Ti4NbCo5 (space group P4/mmm)
functional: DFT-PBEsol
average volume per atom: 12.8 Å³/atom

CsSiN (space group P4/nmm)
functional: DFT-HSE06
average volume per atom: 35.0 Å³/atom

TiLi<sub>2</sub>Cl<sub>6</sub> (space group P-31m)
functional: r2SCAN+D3(BJ)
average volume per atom: 20.8 Å³/atom

Sn2Sb2O7 (space group C2/m)
functional: SevenNet-0 (machine-learned potential)
average volume per atom: 13.7 Å³/atom

Fe6O (space group P-31m)
functional: DFT-r2SCAN
average volume per atom: 11.6 Å³/atom

SnGe11Si2 (space group R3m), at 4 GPa
functional: MACE-MPA-0 (machine-learned potential)
average volume per atom: 22.5 Å³/atom

RbKHfCl6 (space group I-4)
functional: LAK
average volume per atom: 28.0 Å³/atom

CSe<sub>2</sub> (space group P4<sub>2</sub>/mnm)
functional: optB86b-vdW
average volume per atom: 29.7 Å³/atom